First-principles data

According to r²SCAN+rVV10, a C atom (in C9H23HfN2O; bonded to 2 H, N and C; one of 2 alike) of the adsorbed product of the step O-Hf(NEtMe)3* + iPrOH → O-Hf(NEtMe)2(OiPr)* + HNEtMe (earlier: Hf(NEtMe)4 binds at O-H and loses NEtMe as HNEtMe) on hydroxylated α-cristobalite SiO₂(101) (single silanols, 4.9 OH/nm²) (coverage 0.61 × 10¹⁴ cm⁻²) (remark: the product may have lower forms) has a C–H bond length of 1.10 Å, a C–N bond length of 1.46 Å, a carbon–carbon bond length of 1.53 Å and a perpendicular height above the outermost heavy atom of the adsorbate-free substrate of 2.2 Å.